Computed values

r2SCAN+rVV10 predicts that an F atom (bonded to C; 1.7 Å above the adsorbate-free surface's top heavy atom; one of 3 alike) of intact adsorbed hexafluoroacetylacetone (enol) on NH2/NH-terminated β-Si3N4(0001) with 6.0 NH2 nm⁻² and 6.0 NH nm⁻² (coverage 0.67 × 10¹⁴ cm⁻²) (remark: at best metastable, as a reacted form is lower) has a F–C bond length of 1.35 Å.
transition-state theory on ωB97M-V//PBE0-D3(BJ) predicts that the gas-phase reaction Rh(EtCp)(cod) + NH3 → Rh(NH2)(cod) + EtCpH (cod: 1,5-cyclooctadiene) (remark: not checked against measurements; the saddle lies below the separated products; the barrier from the reactants' complex may be much higher) has a log10 of the effective first-order rate constant in s⁻¹ for 100 Pa of coreactant at 200 °C of -14.8, a log10 of the effective first-order rate constant in s⁻¹ for 100 Pa of coreactant at 300 °C of -11.8 and a log10 of the effective first-order rate constant in s⁻¹ for 100 Pa of coreactant at 400 °C of -9.7.
DD-PBE0 on HSE06 geometries gives Fe_{i}–Al_{Si} in diamond cubic Si (charge 0, spin 3/2, about Cs symmetry, nucleus: Si with 4 Si at 2.35 to 2.39 Å and 1 Fe at 2.80 Å, 2.8 Å from the atom with the most spin) an atomic spin population (Voronoi partitioning) of -0.012 electrons.
rev-vdW-DF2 gives H2O* → OH* + H* on O-precovered, Si-terminated tetragonal MoSi2(112) (7.3 O/nm²) (in-plane cell area 1.24 nm²) (remark: this method missed its lab check on clean surfaces' barriers; the surface itself rearranges; the layer rearranges into a lower form than its reference; the layer has a lower arrangement that the search missed; the barrier may be too high, as the path starts above the reactants' lowest state; counts from the reactant's rearranged layer; the top may be too high, as its layer is in a higher form than the reactant's; may include a further rebuilding of the surface) an E_a from the adsorbed reactant of 0.92 eV and an E_a,rev (from separately adsorbed products) of 2.23 eV.
ωB97M-V//ωB97X-D3(BJ) gives gaseous TeH(NMe2) (name: (dimethylamido)hydridotellurium) (remark: not checked against measurements) a vertical IE of 8.37 eV, an adiabatic ionisation energy of 7.53 eV, an AEA to a weakly bound anionic complex of fragments of 0.67 eV and an anion vertical detachment energy (anion consists of loosely bound fragments) of 2.29 eV.
a collision-limit estimate on ωB97M(2)//PBE0-D3(BJ) with Lindemann falloff predicts that the gas-phase reaction CH3CCCCH → CH2CCCCH + H (remark: not checked against measurements) has a log10 of the upper-bound first-order rate constant (s⁻¹) at 300 °C under 100 Pa of N2 of -17.2.
scalar-relativistic r2SCAN gives an isolated pair of neutral Tc and W atoms (lowest electronic state found, spin-unrestricted) a ⟨S**2⟩ at r = 0.35 Å of 0.76, a ⟨S**2⟩ at r = 0.4 Å of 1.43, a ⟨S**2⟩ at r = 0.45 Å of 3.76, a ⟨S**2⟩ at r = 0.5 Å of 3.75, a ⟨S**2⟩ at r = 0.6 Å of 3.75 and a ⟨S**2⟩ at r = 0.7 Å of 3.76.
ωB97M-V//r2SCAN+rVV10 predicts that the reaction Al* + 3 F* + 2 CO(g) → Al vacancy + AlF3(CO)2(g) at a top Al atom (originally bonded to 3 O and 3 F) on fluorinated α-Al2O3(0001) with 15.3 F/nm² (surface area of 1.37 nm² per cell) (remark: not checked against measurements) has an overall reaction energy per atom removed of 3.70 eV.
ωB97M-V without VV10//ωB97X-D3(BJ) predicts that gaseous Ir(O2CH) (name: (formato)iridium) (remark: a ground state's spin is unsure) has a dipole moment of 1.31 D.
HSE06 on r2SCAN geometries predicts that a Ga atom (bonded to 4 O; 3.45 Å from the defect) at interstitial H (charge -1; as H on metal; nearest metals In at 1.7 Å, Ga at 2.7 Å, Zn at 3.0 Å, Zn at 3.3 Å and Ga at 3.5 Å) in amorphous InGaZnO4 of low density (5.24 g/cm³) (remark: such values missed their lab check; a learned potential made the glass; usually not the lowest form at this charge) has a ⁷¹Ga quadrupolar coupling constant C_Q of 17.3 MHz.
DFT-PBEsol gives Sc on W's site at the 1/2⟨111⟩ edge dislocation in W in Im-3m (Burgers vector b = 1/2⟨111⟩, ξ = ⟨112⟩, glide on (110), linear defect density of 1 per 7.7 Å) (remark: the same calculation in r2SCAN missed its lab check) a binding energy to the dislocation (positive = attractive) of 1.00 eV.
r2SCAN with HSE06 band edges gives P_{O} in hexagonal La2O3 (at the 2d position with 4 lanthanum and 3 oxygen neighbors averaging 2.60 Å away, optimal growth conditions for this defect, with phosphorus and oxygen chemical potentials of -0.62 and -4.12 eV referenced to the pure elements) (remark: an unsure finite-size correction; not checked against measurements) a defect formation energy ΔH_D,q (q = +5, E_F = E_V) of -11.22 eV.
LAK on r2SCAN geometries gives Ga-doped Ge (Fd-3m, 6.8×10²⁰ cm⁻³, 1.56 at.% substitutional Ga) (periodic dopants in the neutral charge state, undoped r2SCAN lattice vectors, spin-orbit effects omitted, bottom of the conduction band taken at L) (remark: not checked against measurements) an E_VBM − E_F of the pure host at equal hole concentration with a homogeneous compensating background charge of 0.321 eV.
B2GP-PLYP-D3(BJ)//ωB97X-D3(BJ) gives the gas-phase dissociation HfCl3(NHtBu) → HfCl3 + NHtBu (remark: not checked against measurements) a bond dissociation energy (BDE) at 0 K of 4.66 eV.
PBEsol (partly with r2SCAN force constants) + T-matrix and Boltzmann transport gives interstitial P in zinc-blende GaAs in F-43m (charge +1, no free-carrier scattering, 1e20 defects/cm³, 300 K, relaxation-time approximation) (remark: the same calculation in r2SCAN missed its lab check on dopants that give free carriers; the defect's scattering is probably a little low; from a small supercell, whose images affect the defect strongly) an upper cutoff frequency for 50% of the cumulative phonon thermal conductivity of 1.9 THz and a phonon mean free path ℓ at which the normalised accumulated κ is 50% of 56 nm.
harmonic transition-state theory on r2SCAN+rVV10//rev-vdW-DF2 predicts that CH2C(CH2)NCHC(ads) → CH2C(CH2)N(ads) + CHC(ads) on δ-Ni2Si(100) with Ni termination, axes b < a < c (remark: the same calculation in rev-vdW-DF2 missed its lab check on barriers) has a log10 of the reverse rate coefficient in s⁻¹ per surface site at 300 °C, for unit coverages of the reacting species of 1.4.